Simulation summary

HSE03 predicts that Mg4ZnCdO6 (Cm) (remark: doubtful: it includes the strain energy of another functional's geometry) has a ΔE_mix vs. P31m Mg5ZnO6 and P31m ZnCd5O6 of 2.984 meV per atom.